| formula | space group | case | functional | remark | substitution energy [eV] |
|---|---|---|---|---|---|
| In4As3Sb | No. 1 | Sn_Sb defect, 1 in every 4 substituted | MS0 | doubtful: it includes the strain energy of another functional's geometry | 0.88 |
| VPd8 | I4/mmm | Pt substituting for Pd (next to 10 Pd and 2 V), 1 in 24 | HSE06 hybrid DFT | - | -0.21 |